tetragonal Ti<sub>2</sub>Ni<sub>2</sub>GeSb (I-42d, No. 122)
functional: hybrid DFT (HSE06)
calculated band gap: 0.0 eV

triclinic C<sub>19</sub>H<sub>14</sub>Au<sub>2</sub>Cl<sub>2</sub>NP (P-1, No. 2)
functional: r2SCAN+rVV10
nearest neighbours (Au–Cl): 2.27 Å